Simulation summary

r²SCAN+rVV10 run on Sn4TeS3 in Pm finished: effective mass of conduction electrons along a direction inclined 10° to the reciprocal lattice vector a* = 0.26 m₀, electron effective mass me* at 10° from c = 0.76 m₀, electron m* (∥ b) = 0.99 m₀